Calculated properties

Within DFT-LDA, an iodine-on-sulfur substitution (I_S) (next to 3 Mo) in VMoS4 (P-6m2) (1 in 16) is found to have a density of states within about 0.4 eV of the Fermi level of 0.372 states/eV per atom, a net spin moment of the cell of 0.000 μB and a largest spin moment on one atom of 0.000 μB.

A germanium-on-phosphorus substitution (Ge_P) in wurtzite indium monophosphide (P6_3mc) (25% Ge) was studied in DFT (PBE), where its lattice constant a equals 4.197 Å, its lattice constant c equals 7.156 Å, its mean distance from the doped site to its 4 nearest neighbours equals 2.712 Å and its change in volume per atom equals 3.247 %.

Fe4Sb3AsS4 (P1) was studied in DFT (PBEsol), where its energy of formation equals -0.5 eV per atom.

Within PBE+D3(BJ), Mo3Se2S4 (P1) is found to have an energy of formation of -0.9 eV per atom.

Within DFT (PBE), GaScAl2N4 (Pm) is found to have a mean distance from Al to its 4 nearest neighbours of 1.925 Å and a mean distance from Sc to its 4 nearest neighbours of 2.073 Å.

The neutral nitrogen vacancy (V_N) (next to 1 Al and 5 Sc) in ordered Sc0.6Al0.4N (C2/m) (30-atom cell) was studied in DFT (PBEsol), where its mean outward shift of the defect site's first shell of neighbours equals 0.060 Å and its largest shift of a host atom equals 0.084 Å.

Within DFT (PBEsol), the (110) Al2NiCo surface (P4/mmm) (4.0 Å film) is found to have a density of states within about 0.2 eV of the Fermi level of 0.820 states/eV per atom.

The (100) surface of TaVN (P4/nmm) (4.6 Å film) was studied in r2SCAN meta-GGA (remark: doubtful: it includes the strain energy of another functional's geometry), where its surface energy equals 3.2 J/m².